First-principles data

## Mn2N (P-31m), C substituting for N (site 1 of 2), 1 in 9
PBEsol results
ΔE_sub: 0.77 eV

## orthorhombic Al₂InN₄Sc (Pmm2), Pb_Al center (site 1 of 2), substitution level 1/8
r2SCAN results
ΔE_sub: 7.09 eV

## tetragonal As₂Na₂Ra (I4/mmm), Si_As center, substitution level 1/18
PBEsol results
ΔE_sub: 1.41 eV

## stannite Cu₂HgSe₄Sn (I4̄2m), Si_Cu center, substitution level 1/8
PBEsol results
ΔE_sub: 1.73 eV

## tetragonal Al₃CoSc₄ (P4/mmm), Ir_Co center, substitution level 1/4
PET-OMat-S (machine-learned potential) results
remark: doubtful: it relaxed to a cell whose proportions differ from the given one's by over 8%
ΔE_sub: -1.32 eV

## SrCa2Zn2 (P4/mbm), Cd substituting for Zn, 1 in 12
AM05 results
remark: doubtful: it includes the strain energy of another functional's geometry
ΔE_sub: -0.38 eV

## tetragonal GaMnRh₂ (P4/mmm), In_Ga center, substitution level 1/8
r²SCAN+rVV10 results
remark: doubtful: it includes the strain energy of another functional's geometry
ΔE_sub: 0.74 eV

## triclinic In₄P₃Sb (P1), Al_In center (site 1 of 8), substitution level 1/16
r²SCAN+rVV10 results
remark: doubtful: it includes the strain energy of another functional's geometry
ΔE_sub: -0.40 eV

## cubic F₃Sc (Pm3̄m), Br_F center, substitution level 1/24
r2SCAN results
ΔE_sub: 3.64 eV

## tetragonal CuPdV₂ (P4/mmm), Zn_Cu center, substitution level 1/8
r²SCAN+SOC results
ΔE_sub: -0.26 eV

## NbWV2S8 (Imm2), P substituting for S (site 2 of 4), 1 in 16
HSE06+D3(BJ) results
ΔE_sub: 1.70 eV

## HgIn2PbCl4 (C2/m), Sn substituting for In, 1 in 6
PBEsol results
ΔE_sub: 0.82 eV